Within r²SCAN, Al1 Co1 Mg1 Ni1 (#216) is found to have a net spin moment of 0.00 μB/atom.